## W3Ta2Ti (space group #123)
DFT (r2SCAN) results
remark: without LO-TO splitting
ω_max(Γ): 272 cm^-1